Calculated properties

Q: What does r²SCAN give for Ga substituting for Al (8-fold site) in CoAgAl3 (P3m1) (1 in 18)?
A: The lattice parameter along the a axis is 4.141 Å, the c-axis lattice parameter is 5.126 Å, the ⟨d⟩ from the doped site to its 8 NNs is 2.680 Å and the relative change in mean atomic volume is 0.053 %.

Q: What does r²SCAN give for Fe$_\text{Ni}$ in NiSi (Pmmn) (site fraction 1/16)?
A: The lattice parameter along the a axis is 2.958 Å, the cell length b is 3.270 Å, the c-axis lattice parameter is 4.670 Å, the ⟨d⟩ from the doped site to its 6 NNs is 2.310 Å and the relative change in mean atomic volume is -0.132 %.